compound  symmetry  method  remark  result
Mg2CuGaS4  I-42m  GGA-PBEsol  -  direction-averaged hole mass m$_{h}$ (harmonic mean) 0.792 m₀; Hill shear modulus 24.04 GPa; polycrystalline Young's modulus (Hill) 64.75 GPa; elastic stiffness coefficient c$_{11}$ 87.65 GPa; elastic stiffness coefficient c$_{12}$ 61.90 GPa
MgCd3Se3S  R3m  WC  -  direction-averaged hole mass m$_{h}$ (harmonic mean) 0.281 m₀; highest phonon frequency at q = 0 for the cell used in the calculation 326.3 cm-1
Bi$_{2}$BeK$_{3}$Cs  R3m, #160  GGA-PBEsol  -  direction-averaged hole mass m$_{h}$ (harmonic mean) 1.724 m₀; Hill shear modulus 5.84 GPa; polycrystalline Young's modulus (Hill) 15.09 GPa; highest phonon frequency at q = 0 for the cell used in the calculation 649.7 cm-1; mixing enthalpy with respect to R$\bar{3}$m Cs$_{4}$BeBi$_{2}$ and R$\bar{3}$m K$_{4}$BeBi$_{2}$ 9.412 meV per atom; Poisson's ratio (Voigt–Reuss–Hill average) 0.291
Ti2Pt2GeSi  R3m  GLLB-SC  -  direction-averaged hole mass m$_{h}$ (harmonic mean) 0.671 m₀
Zn$_{2}$Cd$_{2}$CaTe$_{5}$  Imm2, #44  GGA-PBEsol  -  direction-averaged hole mass m$_{h}$ (harmonic mean) 0.603 m₀
K2ThSnSeS3  Pm  GGA-PBEsol  doubtful  direction-averaged hole mass m$_{h}$ (harmonic mean) 0.568 m₀
Ag2InGaO4  P-6m2  MS0  -  direction-averaged hole mass m$_{h}$ (harmonic mean) 1.122 m₀
AgCaSCl  R3m, #160  optPBE-vdW  doubtful  direction-averaged hole mass m$_{h}$ (harmonic mean) 0.897 m₀
Al$_{2}$AgCuS$_{2}$Se$_{2}$  P1, #1  r²SCAN  -  direction-averaged hole mass m$_{h}$ (harmonic mean) 0.701 m₀
NbTl$_{2}$FrS$_{4}$  I$\bar{4}$2m, #121  GGA-PBEsol  -  direction-averaged hole mass m$_{h}$ (harmonic mean) 0.640 m₀; elastic stiffness coefficient c$_{11}$ 59.05 GPa; elastic stiffness coefficient c$_{12}$ 9.20 GPa; elastic stiffness coefficient c$_{13}$ 5.51 GPa; elastic stiffness coefficient c$_{33}$ 34.05 GPa
La5YSc2O12  P1  GGA-PBEsol  doubtful  direction-averaged hole mass m$_{h}$ (harmonic mean) 2.119 m₀
NbLuYAsO$_{8}$  I$\bar{4}$m2, #119  GGA-PBEsol  -  direction-averaged hole mass m$_{h}$ (harmonic mean) 6.324 m₀; Hill shear modulus 49.47 GPa; polycrystalline Young's modulus (Hill) 132.5 GPa; elastic stiffness coefficient c$_{11}$ 235.5 GPa; elastic stiffness coefficient c$_{12}$ 55.70 GPa
Al$_{4}$Cd$_{3}$ZnAs$_{4}$O$_{4}$  P1, #1  GGA-PBEsol  -  direction-averaged hole mass m$_{h}$ (harmonic mean) 0.586 m₀; Hill shear modulus 23.26 GPa; polycrystalline Young's modulus (Hill) 63.38 GPa; highest phonon frequency at q = 0 for the cell used in the calculation 662.5 cm-1; mixing enthalpy with respect to Pca21 ZnAlAsO and Pca21 CdAlAsO -1.533 meV per atom; Poisson's ratio (Voigt–Reuss–Hill average) 0.362
InSrCsCl$_{6}$  P312, #149  optB88-vdW  doubtful  direction-averaged hole mass m$_{h}$ (harmonic mean) 7.819 m₀
CdHgMg5S7  R3m  GGA-PBEsol  -  direction-averaged hole mass m$_{h}$ (harmonic mean) 0.458 m₀; Hill shear modulus 17.44 GPa; polycrystalline Young's modulus (Hill) 47.58 GPa; elastic stiffness coefficient c$_{11}$ 88.32 GPa; elastic stiffness coefficient c$_{12}$ 47.08 GPa
TiN$_{2}$O$_{6}$F$_{2}$  P$\bar{3}$, #147  r2SCAN+D3(BJ)  doubtful  direction-averaged hole mass m$_{h}$ (harmonic mean) 2.295 m₀
H$_{2}$Sn$_{2}$SOI$_{2}$  Cm, #8  r²SCAN  -  direction-averaged hole mass m$_{h}$ (harmonic mean) 0.969 m₀
AuCs$_{4}$Br$_{3}$  Cmmm, #65  BEEF-vdW  doubtful  direction-averaged hole mass m$_{h}$ (harmonic mean) 2.968 m₀
InPO$_{4}$  I4$_{1}$/amd, #141  HLE16  doubtful  direction-averaged hole mass m$_{h}$ (harmonic mean) 3.437 m₀
KNaPb2Br6  R3  BEEF-vdW  -  direction-averaged hole mass m$_{h}$ (harmonic mean) 0.669 m₀
HgCd$_{2}$SeTe$_{2}$  Imm2, #44  r²SCAN  -  direction-averaged hole mass m$_{h}$ (harmonic mean) 0.141 m₀
SnZrBa$_{4}$O$_{8}$  Cmmm, #65  r²SCAN  doubtful  direction-averaged hole mass m$_{h}$ (harmonic mean) 1.978 m₀
LuBa$_{2}$O$_{3}$Cl  P4/nmm, #129  r²SCAN  -  direction-averaged hole mass m$_{h}$ (harmonic mean) 1.511 m₀
TaAl$_{2}$AsO$_{8}$  Cmmm, #65  N12  -  direction-averaged hole mass m$_{h}$ (harmonic mean) 1.745 m₀
LiCuGa2Se2S2  C2  LDA  -  direction-averaged hole mass m$_{h}$ (harmonic mean) 0.423 m₀; mixing enthalpy with respect to I$\bar{4}$2m LiCuGa$_{2}$Se$_{4}$ and I$\bar{4}$2m LiCuGa$_{2}$S$_{4}$ 1.090 meV per atom
Zn$_{2}$BeS$_{2}$Se  I$\bar{4}$m2, #119  mBJ  -  direction-averaged hole mass m$_{h}$ (harmonic mean) 0.525 m₀
PdRb$_{2}$F$_{2}$Cl$_{2}$  Pmm2, #25  optB88-vdW  doubtful  direction-averaged hole mass m$_{h}$ (harmonic mean) 2.224 m₀
Cd2Zn5Te7  R3m  r²SCAN  -  direction-averaged hole mass m$_{h}$ (harmonic mean) 0.261 m₀
AuAg$_{2}$LiNa$_{2}$C$_{6}$  C2, #5  HSE  -  direction-averaged hole mass m$_{h}$ (harmonic mean) 2.417 m₀; Hill shear modulus 15.62 GPa; polycrystalline Young's modulus (Hill) 40.68 GPa; highest phonon frequency at q = 0 for the cell used in the calculation 2056 cm-1; mixing enthalpy with respect to R32 Na$_{2}$LiAg$_{3}$C$_{6}$ and R32 Na$_{2}$LiAu$_{3}$C$_{6}$ -1.686 meV per atom; Poisson's ratio (Voigt–Reuss–Hill average) 0.302
WHg$_{2}$MgN$_{4}$  I$\bar{4}$2m, #121  GGA-PBEsol  doubtful: the gap is so narrow that the bands may be inverted  direction-averaged hole mass m$_{h}$ (harmonic mean) 3.738 m₀
RbCsZn2P2  P-3m1  TASK  -  direction-averaged hole mass m$_{h}$ (harmonic mean) 0.268 m₀
Ag$_{3}$KSe$_{2}$  P$\bar{3}$m1, #164  GGA-PBEsol  -  direction-averaged hole mass m$_{h}$ (harmonic mean) 0.497 m₀; Hill shear modulus 8.66 GPa; polycrystalline Young's modulus (Hill) 21.76 GPa; elastic stiffness coefficient c$_{11}$ 39.11 GPa; elastic stiffness coefficient c$_{12}$ 16.48 GPa